{"compound": "AuBaGa2Ni", "space_group": "P4/nmm", "method": "r2SCAN", "zz component of the Au electric-field-gradient tensor in its principal axis system [×10²¹ V/m²]": -2.00, "asymmetry parameter η of the Au EFG tensor": 0.00, "absolute value of the nuclear quadrupole coupling constant of gold [MHz]": 26.5, "max. NQR freq. (Au) [MHz]": 13.3}
{"compound": "La2Li2Si3", "space_group": "Cmcm", "method": "r2SCAN + spin-orbit coupling", "remark": "The undoped crystal's own electrons and holes change the coefficient by 10 μV/K or more up to 10²⁰ per cm³ at 300 K, up to 10²¹ at 600 K and up to 10²¹ at 900 K, and the second set's often at heavier doping and lower temperature too. Those values, of which some even have their sign reversed, hang on the overlap, and on giving electrons and holes the same relaxation time. r2SCAN can close a real gap", "Seebeck coefficient along c at zero doping and T = 300 K [uV/K]": -14, "Seebeck coefficient along c at zero doping and T = 600 K [uV/K]": -12, "Seebeck coefficient along c at zero doping and T = 900 K [uV/K]": -7}